Computed values

According to PBEsol on HSE06 geometries, B on Ga's site next to Mn on Ga's site in wurtzite GaN (space group P63mc) (charge +1, spin 3/2, about C1 symmetry, nucleus: Ga with 4 N at 1.93 to 2.00 Å, 3.11 Å from the atom with the most spin) (remark: the isotropic part lacks core polarization) has an isotropic ⁶⁹Ga hyperfine coupling a of 20.8 MHz and an axial ⁶⁹Ga hyperfine coupling b (A∥ = a + 2b) of 1.84 MHz.